Simulation summary

When the step 1,5-COD* → cyclo[CCH₂CH₂CHCHCH₂CH₂CH]* + H* at Rh(100) (cod: 1,5-cyclooctadiene) is calculated with rev-vdW-DF2 (remark: not checked against measurements), the reaction energy E_rxn, non-interacting separate adsorbates is -0.37 eV.